First-principles data

| Formula | Space group | Case | Functional | Remark | ⁶⁹Ga isotropic hyperfine coupling [MHz] | ⁶⁹Ga anisotropic hyperfine parameter b (A∥ = a + 2b) [MHz] |
|---|---|---|---|---|---|---|
| Ga1 N1 | - | titanium at the gallium position (Ti_Ga), charge 0, spin 1/2, about Cs symmetry, nucleus: Ga with 4 N at 1.94 to 1.96 Å, 3.23 Å from the atom with the most spin, mean of 2 alike | HSE06 | the isotropic part lacks core polarization | 43.5 | 2.12 |
| β-Ga₂O₃ | C2/m | interstitial nitrogen (Nᵢ), charge +1, spin 1, about Cs symmetry, nucleus: Ga with 4 O at 1.83 to 1.86 Å, 3.08 Å from the atom with the most spin | r²SCAN on HSE06 geometries | the isotropic part lacks core polarization; in a test radical the isotropic part was over 25% off the all-electron value | -4.73 | 0.32 |
| As1 Ga1 | - | gallium-on-arsenic antisite (Ga_As), charge +1, spin 3/2, about Td symmetry, nucleus: Ga with 4 As at 2.45 to 2.47 Å, 6.21 Å from the atom with the most spin, mean of 12 alike | DD-PBE0 on HSE06 geometries | the ground state is unsure; the isotropic part lacks core polarization | 9.51 | 2.13 |
| Ga1 In1 O4 Zn1 | P2/m | vacancy–lithium defect pair (Vac_O–Li_Zn), Ga and Zn ordered in rows, charge 0, spin 1/2, on the O site with 3 In and 1 Zn at a mean 2.12 Å, about Cs symmetry, nucleus: Ga with 5 O at 1.86 to 2.14 Å, 3.61 Å from the atom with the most spin, mean of 2 alike | PBEsol on HSE06 geometries | this charge is never the stable one; the isotropic part lacks core polarization | 85.7 | 1.32 |